Computed values

- diamond cubic elemental silicon, substitutional Pd atom, M_tot = 0 μ_B at q = +2, M_tot = 1 μ_B at q = +1: HSE (remark: such values missed their lab check) ΔE_rel at q = +2, initial geometry q = +1 0.13 eV, SHR in charge state +2, from the geometry of charge state +1 8.6, effective phonon energy ħΩ in charge state +2, along the +2/+1 configuration coordinate 15 meV, ΔE_rel at q = +1, initial geometry q = +2 0.14 eV, SHR in charge state +1, from the geometry of charge state +2 9.2, effective phonon energy ħΩ in charge state +1, along the +2/+1 configuration coordinate 15 meV
- wurtzite AlN (P63mc), N on Al's site, net spin 1 μB at charge -1 and 2 μB at charge -2: HSE (remark: from an extrapolated curve; such values missed their lab check) ΔE_rel at q = -2, initial geometry q = -1 3.98 eV
- monoclinic hafnium dioxide, vacancy-In pair (v_O–In_Hf), 3-coordinate O site, mean O–Hf bond length 2.08 Å, spin-only moments 0 μB (charge -1) and 1 μB (charge -2): DD-r2SCAN (remark: such values missed their lab check) ΔE_rel at q = -1, initial geometry q = -2 0.94 eV, SHR in charge state -1, from the geometry of charge state -2 25, effective phonon energy ħΩ in charge state -1, along the -1/-2 configuration coordinate 31 meV, ΔE_rel at q = -2, initial geometry q = -1 0.83 eV, SHR in charge state -2, from the geometry of charge state -1 22, effective phonon energy ħΩ in charge state -2, along the -1/-2 configuration coordinate 30 meV
- germanium-I, substitutional N atom, μ_tot(q = 0) = 1 μB, μ_tot(q = -1) = 0 μB, q = 0 in a metastable atomic configuration: HISS (remark: such values missed their lab check) ΔE_rel at q = 0, initial geometry q = -1 0.39 eV, SHR in charge state 0, from the geometry of charge state -1 24, effective phonon energy ħΩ in charge state 0, along the 0/-1 configuration coordinate 16 meV, ΔE_rel at q = -1, initial geometry q = 0 0.33 eV, SHR in charge state -1, from the geometry of charge state 0 21, effective phonon energy ħΩ in charge state -1, along the 0/-1 configuration coordinate 16 meV
- zinc-blende ZnSe (F-43m), Ni on Zn's site, net spin 2 μB at charge 0 and 1 μB at charge -1: HISS (remark: such values missed their lab check) ΔE_rel at q = 0, initial geometry q = -1 0.21 eV, SHR in charge state 0, from the geometry of charge state -1 11, effective phonon energy ħΩ in charge state 0, along the 0/-1 configuration coordinate 17 meV, ΔE_rel at q = -1, initial geometry q = 0 0.21 eV, SHR in charge state -1, from the geometry of charge state 0 11, effective phonon energy ħΩ in charge state -1, along the 0/-1 configuration coordinate 17 meV
- wurtzite gallium(III) nitride (P63mc, no. 186), H-Ge pair (H_i–Ge_Ga), μ_tot(q = +2) = 0 μB, μ_tot(q = +1) = 1 μB, q = +2 in a metastable atomic configuration: r²SCAN (remark: one charge is never the lowest (negative U); the pair isn't bound at some charges; such values missed their lab check) ΔE_rel at q = +2, initial geometry q = +1 1.18 eV, SHR in charge state +2, from the geometry of charge state +1 43, effective phonon energy ħΩ in charge state +2, along the +2/+1 configuration coordinate 25 meV, effective phonon energy ħΩ in charge state +1, along the +2/+1 configuration coordinate 28 meV
- alpha-quartz SiO2 (P3221), interstitial Cu, net spin 1 μB at charge +2 and 0 μB at charge +1, in a metastable form at charge +1: HISS (remark: such values missed their lab check) ΔE_rel at q = +2, initial geometry q = +1 1.32 eV, ΔE_rel at q = +1, initial geometry q = +2 1.40 eV
- β-gallia, substitutional Te impurity at the O site, 3-coordinate O site, mean O–Ga bond length 1.91 Å, spin-only moments 1 μB (charge +5) and 0 μB (charge +4): DD-r2SCAN (remark: it has rearranged away from the named sites; one charge is never the lowest (negative U); the same atoms are lower as another defect; an unsure charge correction; such values missed their lab check) ΔE_rel at q = +5, initial geometry q = +4 1.37 eV, SHR in charge state +5, from the geometry of charge state +4 53, effective phonon energy ħΩ in charge state +5, along the +5/+4 configuration coordinate 22 meV, ΔE_rel at q = +4, initial geometry q = +5 1.40 eV, SHR in charge state +4, from the geometry of charge state +5 59, effective phonon energy ħΩ in charge state +4, along the +5/+4 configuration coordinate 20 meV
- β-trisilicon tetranitride (P63/m, no. 176), substitutional Ta impurity at the Si site, M_tot = 1 μ_B at q = 0, M_tot = 0 μ_B at q = -1: HISS (remark: the spin is unsure; a lower electronic state was found; such values missed their lab check) ΔE_rel at q = 0, initial geometry q = -1 1.28 eV, SHR in charge state 0, from the geometry of charge state -1 30, effective phonon energy ħΩ in charge state 0, along the 0/-1 configuration coordinate 38 meV, ΔE_rel at q = -1, initial geometry q = 0 0.99 eV, SHR in charge state -1, from the geometry of charge state 0 24, effective phonon energy ħΩ in charge state -1, along the 0/-1 configuration coordinate 35 meV
- HfZrO4 (hafnium zirconate) (Pc, no. 7), substitutional Ga impurity at the Hf site, μ_tot(q = +1) = 2 μB, μ_tot(q = 0) = 1 μB, q = 0 in a metastable atomic configuration: HSE (remark: the same atoms are lower as another defect; from an extrapolated curve; such values missed their lab check) ΔE_rel at q = +1, initial geometry q = 0 1.16 eV, SHR in charge state +1, from the geometry of charge state 0 36
- baddeleyite (zirconium oxide), substitutional Rh impurity at the Zr site, M_tot = 1 μ_B at q = 0, M_tot = 0 μ_B at q = -1: r²SCAN (remark: such values missed their lab check) ΔE_rel at q = 0, initial geometry q = -1 0.70 eV, SHR in charge state 0, from the geometry of charge state -1 12, effective phonon energy ħΩ in charge state 0, along the 0/-1 configuration coordinate 49 meV, ΔE_rel at q = -1, initial geometry q = 0 0.76 eV, SHR in charge state -1, from the geometry of charge state 0 13, effective phonon energy ħΩ in charge state -1, along the 0/-1 configuration coordinate 50 meV
- zinc-blende GaP (F-43m), Au on Ga's site, net spin 1 μB at charge -1 and 0 μB at charge -2: DD-r2SCAN (remark: such values missed their lab check) ΔE_rel at q = -1, initial geometry q = -2 0.14 eV, SHR in charge state -1, from the geometry of charge state -2 8.1, effective phonon energy ħΩ in charge state -1, along the -1/-2 configuration coordinate 16 meV, ΔE_rel at q = -2, initial geometry q = -1 0.14 eV, SHR in charge state -2, from the geometry of charge state -1 8.0, effective phonon energy ħΩ in charge state -2, along the -1/-2 configuration coordinate 16 meV
- InGaZnO4 (P2/m), Ga on Zn's site next to a vacancy of O, with its cations ordered, on the O site with 3 In + 1 Zn neighbours at a mean 2.12 Å, net spin 1 μB at charge +2 and 0 μB at charge +1, in a metastable form at charge +1: r²SCAN (remark: one charge is never the lowest (negative U); the pair isn't bound at some charges; from an extrapolated curve; such values missed their lab check) ΔE_rel at q = +1, initial geometry q = +2 0.89 eV
- α-aluminium oxide, substitutional P impurity at the Al site, M_tot = 1 μ_B at q = +1, M_tot = 0 μ_B at q = 0: DD-r2SCAN (remark: one charge is never the lowest (negative U); such values missed their lab check) ΔE_rel at q = +1, initial geometry q = 0 1.81 eV, SHR in charge state +1, from the geometry of charge state 0 25, effective phonon energy ħΩ in charge state +1, along the +1/0 configuration coordinate 66 meV, ΔE_rel at q = 0, initial geometry q = +1 1.98 eV, SHR in charge state 0, from the geometry of charge state +1 27, effective phonon energy ħΩ in charge state 0, along the +1/0 configuration coordinate 67 meV
- 4H-carborundum (P63mc, no. 186), substitutional Pd impurity at the Si site, at a hexagonal (h) Si lattice site, total spin moment 1 μB in the +1 charge state and 2 μB in the 0 charge state: DD-r2SCAN (remark: such values missed their lab check) ΔE_rel at q = +1, initial geometry q = 0 0.27 eV, SHR in charge state +1, from the geometry of charge state 0 4.3, effective phonon energy ħΩ in charge state +1, along the +1/0 configuration coordinate 53 meV, ΔE_rel at q = 0, initial geometry q = +1 0.29 eV, SHR in charge state 0, from the geometry of charge state +1 4.4, effective phonon energy ħΩ in charge state 0, along the +1/0 configuration coordinate 56 meV
- Si2N2O (disilicon dinitride oxide) (Cmc21, no. 36), H interstitial, M_tot = 1 μ_B at q = 0, M_tot = 0 μ_B at q = -1: DD-r2SCAN (remark: one charge is never the lowest (negative U); such values missed their lab check) ΔE_rel at q = 0, initial geometry q = -1 2.62 eV, ΔE_rel at q = -1, initial geometry q = 0 2.33 eV